When ordered In0.25Al0.75Sb0.75As0.25 (P1, #1) is calculated with PET-OMat-S (machine-learned potential), the ΔH_mix relative to InAl3Sb4 (Cm) and InAl3As4 (Cm) is 14.71 meV atom⁻¹.